Simulation summary

Task: estimate the r2SCAN+rVV10//rev-vdW-DF2 result for solid In(C7H13N2)(Me)2 (C7H13N2 has SMILES CN=C(C)C=C(C)[N-]C) (molecular crystal, space group P21212, hypothetical packing copied from the Al analogue) (remark: the same calculation in rev-vdW-DF2 missed its lab check on differences between like compounds; melting and decomposition are ignored; the real compound may be bridged, and far less volatile; a very soft mode may overstate the entropy and pressure).
Answer: log₁₀(P_sat/Pa) at 25 °C -0.8, log₁₀(P_sat/Pa) at 75 °C 1.7, log₁₀(P_sat/Pa) at 125 °C 3.5 and T_sub at a vapor pressure of 1 Torr 359 K

Task: estimate the PBE0-D4//rev-vdW-DF2 result for Ti(C7H13BN)Cl3 in solid form (crystalline molecular solid of P21 symmetry, 2 formula units per primitive unit cell) (remark: the same calculation in rev-vdW-DF2 missed its lab check on differences between like compounds; melting and decomposition are ignored; this method overstates metal-organics' vapor pressures, on average over tenfold).
Answer: log₁₀(P_sat/Pa) at 25 °C 0.9, log₁₀(P_sat/Pa) at 50 °C 2.1, log₁₀(P_sat/Pa) at 100 °C 3.9, log₁₀(P_sat/Pa) at 150 °C 5.3 and T_sub at a vapor pressure of 1 Torr 324 K